* hexagonal NaLa$_2$C$_3$O$_9$F (No. 187): PBEsol C$_{33}$ 156.2 GPa, C$_{44}$ 23.92 GPa, Voigt-Reuss-Hill Poisson ratio ν$_{VRH}$ 0.328, longitudinal acoustic velocity (polycrystalline average) 5.828 km s⁻¹, polycrystalline transverse sound velocity 2.947 km s⁻¹, θ$_D$ from the mean sound velocity 429.6 K